{"formula": "CdSiSe2S", "sg": "C2221", "xc": "DFT-r2SCAN", "binding energy of the indirect exciton with the ions' screening [eV]": 0.0559, "binding energy of the lowest exciton with the ions' screening [eV]": 0.0559, "radius of the lowest exciton with the ions' screening [Å]": 15.7, "share by which the ions weaken the lowest exciton's binding [%]": 42, "phonon energy under which nine tenths of the ions' screening lies [meV]": 60}